Crystal  Space group  Functional  Result
YMg11Ag  C2/m  r2SCAN  plasma energy 4.31 eV; rms band velocity at the Fermi level 6.55 ×10⁵ m/s; λ × ρ_0 18.6 ×10⁻¹⁶ Ω m²; minimum plasma frequency 3.93 eV; maximum Drude plasma frequency 4.98 eV; resistivity scaling figure of merit ρλ for the best axis 14.7 ×10⁻¹⁶ Ω m²
Sc5PdCu4  P4/mmm  r2SCAN  plasma energy 4.92 eV; rms band velocity at the Fermi level 5.04 ×10⁵ m/s; λ × ρ_0 10.6 ×10⁻¹⁶ Ω m²; minimum plasma frequency 4.01 eV; maximum Drude plasma frequency 5.32 eV; resistivity scaling figure of merit ρλ for the best axis 9.10 ×10⁻¹⁶ Ω m²
CaAgZn2Al2  P-3m1  r2SCAN  plasma energy 6.07 eV; rms band velocity at the Fermi level 9.24 ×10⁵ m/s; λ × ρ_0 12.6 ×10⁻¹⁶ Ω m²; minimum plasma frequency 4.63 eV; maximum Drude plasma frequency 6.67 eV; resistivity scaling figure of merit ρλ for the best axis 10.7 ×10⁻¹⁶ Ω m²
SrIrIn6  P4/mmm  r2SCAN  plasma energy 4.93 eV; rms band velocity at the Fermi level 8.60 ×10⁵ m/s; λ × ρ_0 18.0 ×10⁻¹⁶ Ω m²; minimum plasma frequency 4.41 eV; maximum Drude plasma frequency 5.17 eV; resistivity scaling figure of merit ρλ for the best axis 15.9 ×10⁻¹⁶ Ω m²
Ni6Si2B  P-62m  r2SCAN  plasma energy 4.23 eV; rms band velocity at the Fermi level 4.11 ×10⁵ m/s; λ × ρ_0 11.6 ×10⁻¹⁶ Ω m²; minimum plasma frequency 3.67 eV; maximum Drude plasma frequency 5.17 eV; resistivity scaling figure of merit ρλ for the best axis 7.57 ×10⁻¹⁶ Ω m²
La2YFeBi  P4/mmm  r2SCAN+rVV10  plasma energy 4.40 eV; rms band velocity at the Fermi level 5.62 ×10⁵ m/s; λ × ρ_0 15.0 ×10⁻¹⁶ Ω m²; minimum plasma frequency 3.72 eV; maximum Drude plasma frequency 4.71 eV; resistivity scaling figure of merit ρλ for the best axis 13.6 ×10⁻¹⁶ Ω m²
BaSrCu2Ge2  P-3m1  r2SCAN  plasma energy 4.45 eV; rms band velocity at the Fermi level 4.56 ×10⁵ m/s; λ × ρ_0 14.2 ×10⁻¹⁶ Ω m²; minimum plasma frequency 1.43 eV; maximum Drude plasma frequency 5.36 eV; resistivity scaling figure of merit ρλ for the best axis 10.2 ×10⁻¹⁶ Ω m²
ordered Mg2.5Zn0.5Pd  Pbam  r2SCAN  plasma energy 5.88 eV; rms band velocity at the Fermi level 8.75 ×10⁵ m/s; λ × ρ_0 13.2 ×10⁻¹⁶ Ω m²; minimum plasma frequency 5.73 eV; maximum Drude plasma frequency 6.03 eV; resistivity scaling figure of merit ρλ for the best axis 12.9 ×10⁻¹⁶ Ω m²
BiCuSnS4  Imma  r2SCAN  plasma energy 0.31 eV; rms band velocity at the Fermi level 1.97 ×10⁵ m/s; minimum plasma frequency 0.26 eV; maximum Drude plasma frequency 0.37 eV; resistivity scaling figure of merit ρλ for the best axis 940 ×10⁻¹⁶ Ω m²
PdAuZn6  C2/m  r2SCAN  plasma energy 7.38 eV; rms band velocity at the Fermi level 11.6 ×10⁵ m/s; λ × ρ_0 10.8 ×10⁻¹⁶ Ω m²; minimum plasma frequency 6.63 eV; maximum Drude plasma frequency 8.15 eV; resistivity scaling figure of merit ρλ for the best axis 9.12 ×10⁻¹⁶ Ω m²
Zr4TiCu  P4/mmm  r2SCAN  plasma energy 2.95 eV; rms band velocity at the Fermi level 2.68 ×10⁵ m/s; λ × ρ_0 16.6 ×10⁻¹⁶ Ω m²; minimum plasma frequency 2.87 eV; maximum Drude plasma frequency 3.09 eV; resistivity scaling figure of merit ρλ for the best axis 16.2 ×10⁻¹⁶ Ω m²
Y3Pd4Sn  Pm  r2SCAN  plasma energy 3.39 eV; rms band velocity at the Fermi level 4.22 ×10⁵ m/s; λ × ρ_0 19.5 ×10⁻¹⁶ Ω m²; minimum plasma frequency 2.73 eV; maximum Drude plasma frequency 3.78 eV; resistivity scaling figure of merit ρλ for the best axis 16.0 ×10⁻¹⁶ Ω m²
Ti3ZnIn2  P4/mmm  r2SCAN  plasma energy 3.70 eV; rms band velocity at the Fermi level 4.62 ×10⁵ m/s; λ × ρ_0 17.7 ×10⁻¹⁶ Ω m²; minimum plasma frequency 1.66 eV; maximum Drude plasma frequency 4.38 eV; resistivity scaling figure of merit ρλ for the best axis 12.6 ×10⁻¹⁶ Ω m²
Mg2Pt9Cu  P4/mmm  r2SCAN  plasma energy 5.56 eV; rms band velocity at the Fermi level 4.46 ×10⁵ m/s; λ × ρ_0 7.95 ×10⁻¹⁶ Ω m²; minimum plasma frequency 5.16 eV; maximum Drude plasma frequency 5.75 eV; resistivity scaling figure of merit ρλ for the best axis 7.51 ×10⁻¹⁶ Ω m²
BaCaGa3  Cmcm  r2SCAN  plasma energy 2.64 eV; rms band velocity at the Fermi level 3.28 ×10⁵ m/s; λ × ρ_0 25.1 ×10⁻¹⁶ Ω m²; minimum plasma frequency 1.87 eV; maximum Drude plasma frequency 3.49 eV; resistivity scaling figure of merit ρλ for the best axis 15.1 ×10⁻¹⁶ Ω m²
Sr3SbSe4  I4/mmm  r2SCAN+rVV10  plasma energy 4.17 eV; rms band velocity at the Fermi level 13.3 ×10⁵ m/s; λ × ρ_0 37.5 ×10⁻¹⁶ Ω m²; minimum plasma frequency 0.14 eV; maximum Drude plasma frequency 5.11 eV; resistivity scaling figure of merit ρλ for the best axis 25.0 ×10⁻¹⁶ Ω m²
TmCuAs2  P4/nmm  r2SCAN  plasma energy 5.47 eV; rms band velocity at the Fermi level 11.0 ×10⁵ m/s; λ × ρ_0 20.1 ×10⁻¹⁶ Ω m²; minimum plasma frequency 1.26 eV; maximum Drude plasma frequency 6.64 eV; resistivity scaling figure of merit ρλ for the best axis 13.7 ×10⁻¹⁶ Ω m²
BaPt3In4  P4/mmm  r2SCAN  plasma energy 4.95 eV; rms band velocity at the Fermi level 6.68 ×10⁵ m/s; λ × ρ_0 14.1 ×10⁻¹⁶ Ω m²; minimum plasma frequency 4.08 eV; maximum Drude plasma frequency 5.33 eV; resistivity scaling figure of merit ρλ for the best axis 11.9 ×10⁻¹⁶ Ω m²
Mg2Pd8Se  Immm  r2SCAN  plasma energy 3.50 eV; rms band velocity at the Fermi level 4.59 ×10⁵ m/s; λ × ρ_0 19.5 ×10⁻¹⁶ Ω m²; minimum plasma frequency 3.37 eV; maximum Drude plasma frequency 3.63 eV; resistivity scaling figure of merit ρλ for the best axis 18.5 ×10⁻¹⁶ Ω m²
LaYAuSi3  Fmmm  r2SCAN  plasma energy 2.51 eV; rms band velocity at the Fermi level 4.04 ×10⁵ m/s; λ × ρ_0 34.4 ×10⁻¹⁶ Ω m²; minimum plasma frequency 2.26 eV; maximum Drude plasma frequency 2.76 eV; resistivity scaling figure of merit ρλ for the best axis 28.9 ×10⁻¹⁶ Ω m²
Ti3CrCo2  P4/mmm  r2SCAN  plasma energy 3.64 eV; rms band velocity at the Fermi level 3.37 ×10⁵ m/s; λ × ρ_0 13.5 ×10⁻¹⁶ Ω m²; minimum plasma frequency 3.12 eV; maximum Drude plasma frequency 3.87 eV; resistivity scaling figure of merit ρλ for the best axis 12.0 ×10⁻¹⁶ Ω m²
Fe3Te2  Ibam  r2SCAN+rVV10  plasma energy 2.47 eV; rms band velocity at the Fermi level 3.24 ×10⁵ m/s; λ × ρ_0 28.5 ×10⁻¹⁶ Ω m²; minimum plasma frequency 0.45 eV; maximum Drude plasma frequency 3.04 eV; resistivity scaling figure of merit ρλ for the best axis 18.9 ×10⁻¹⁶ Ω m²
YbSiO3  Pm-3m  r2SCAN  plasma energy 1.24 eV; rms band velocity at the Fermi level 1.67 ×10⁵ m/s; λ × ρ_0 135 ×10⁻¹⁶ Ω m²
Cu3ZnFe4O12  Im-3  r2SCAN+U  plasma energy 0.99 eV; rms band velocity at the Fermi level 2.22 ×10⁵ m/s; λ × ρ_0 113 ×10⁻¹⁶ Ω m²; spin polarization of the current 100 %